CH3CHCHC(CH3)O on the mixed aluminum/rhodium-terminated RhAl (110) surface by RPBE//rev-vdW-DF2 (remark: the same calculation in rev-vdW-DF2 missed its lab check) -> binding energy to the surface (negative if bound) -0.23 eV, formation energy w.r.t. CH4(g) + H2O(g) + H2(g) 5.74 eV
cyclo[CH2CH2CH2CH2CH2] adsorbed on Ru(10-11) by rev-vdW-DF2 (remark: this method missed its lab check) -> binding energy to the surface (negative if bound) -0.67 eV, formation energy w.r.t. CH4(g) + H2(g) 2.79 eV
atomic F adsorbed on hydroxylated monoclinic HfO2(001) (bridging OH: 7.6 nm⁻²), coverage of 0.95 × 10¹⁴ cm⁻² by rev-vdW-DF2//r²SCAN+rVV10 (remark: not checked against measurements; a bond of the surface opens) -> ΔE_ads (negative means binding) -2.87 eV, adsorption energy with respect to 1/2 F2(g) -1.69 eV
dicobalt hexacarbonyl tert-butylacetylene adsorbed on dried amorphous SiO2, with strained, exposed Si and 1.4 free OH per nm², molecularly adsorbed at 0.69 per nm² by r²SCAN+rVV10 (remark: this method missed its lab check; one small patch, and a learned potential made the glass; the surface is metastable, as it has a lower form) -> ΔE_ads (negative means binding) -0.86 eV
HCOOH adsorbed on Rh(111) with a precoverage of 4.0 CH3C nm⁻², slab area 1.01 × 10⁻¹⁴ cm² per cell by rev-vdW-DF2 (remark: this method missed its lab check on clean surfaces) -> binding energy to the surface (negative if bound) -0.74 eV
benzotriazole adsorbed on bare RuAl(110), molecularly adsorbed at 1.00 per nm² by vdW-DF2 (remark: the same calculation in r2SCAN+rVV10 missed its lab check) -> ΔE_ads (negative means binding) -1.38 eV
HfCl4 adsorbed on β-Si3N4(0001) with 6.0 OH and 6.0 NH per nm², coverage 0.67 per nm², intact by RPA@PBEsol//r²SCAN+rVV10 (remark: not checked against measurements; the surface is metastable, as it has a lower form; a bond of the surface opens) -> ΔE_ads (negative means binding) -1.27 eV
Ge(OEt)4 adsorbed on hydroxylated α-Al2O3(0001), with 15.3 bridging OH per nm², coverage 0.73 per nm², intact by RPBE-D3//r²SCAN+rVV10 (remark: not checked against measurements) -> ΔE_ads (negative means binding) -1.19 eV
atomic H adsorbed on bare zinc-blende ZnS(110), coverage of 0.82 × 10¹⁴ cm⁻² by r²SCAN+rVV10 (remark: this method missed its lab check; a bond of the surface opens) -> ΔE_ads (negative means binding) -0.65 eV, adsorption energy with respect to 1/2 H2(g) 1.68 eV
POF3 adsorbed on Ir(111) by rev-vdW-DF2 (remark: this method missed its lab check) -> binding energy to the surface (negative if bound) -0.42 eV, formation energy with H2O(g), PH3(g), HF(g) and H2(g) as reference species -2.17 eV
Al(CH3)2Cl adsorbed on Al-terminated γ-TiAl(110) precovered with 8.8 Cl per nm², slab area 1.37 × 10⁻¹⁴ cm² per cell by rev-vdW-DF2 (remark: this method missed its lab check on clean surfaces; the surface itself rearranges; the layer rearranges into a lower form than its reference; an adsorbed state may be short-lived; the search may have missed a lower arrangement of the layer; may include a further rebuilding of the surface; the layer is metastable) -> binding energy to the surface (negative if bound) -0.37 eV
Al(iPr-amd)(CH3)2 adsorbed on Cu(111), iPr-amd: N,N'-diisopropylacetamidinate by rev-vdW-DF2 (remark: this method missed its lab check) -> binding energy to the surface (negative if bound) -0.94 eV, ΔE_form (ref. Al(s), CH4(g), NH3(g), H2(g)) 5.74 eV
HCOOH adsorbed on H-terminated Si(111), with one H on each top Si atom, molecularly adsorbed at 0.87 per nm² by rev-vdW-DF2//r²SCAN+rVV10 (remark: not checked against measurements) -> ΔE_ads (negative means binding) -0.16 eV
SiH4 adsorbed on the Mo(110) surface precovered with 8.0 × 10^14 O atoms/cm², slab area 1.12 × 10⁻¹⁴ cm² per cell by r²SCAN+rVV10//rev-vdW-DF2 (remark: the same calculation in rev-vdW-DF2 missed its lab check on clean surfaces; the layer rearranges into a higher form than its reference, and a lower one may exist; an adsorbed state may be short-lived; it may split as it lands) -> binding energy to the surface (negative if bound) -2.28 eV, ΔΔE_ads vs. clean surface (positive = weaker binding) 0.50 eV
H2O adsorbed on InP(100)-(2×2), ending in P dimers with one H each, molecularly adsorbed at 0.72 per nm² by HSE06-D3//r²SCAN+rVV10 (remark: not checked against measurements) -> ΔE_ads (negative means binding) -0.39 eV
Ru(dmbd)(CO)3 adsorbed on Ru/Si-terminated CsCl-type RuSi(110) precovered with 1.2 dmbd per nm², 1.7 nm² cell, dmbd: 2,3-dimethylbutadiene by rev-vdW-DF2 (remark: this method missed its lab check on clean surfaces) -> binding energy to the surface (negative if bound) -0.75 eV, ΔΔE_ads vs. clean surface (positive = weaker binding) 0.05 eV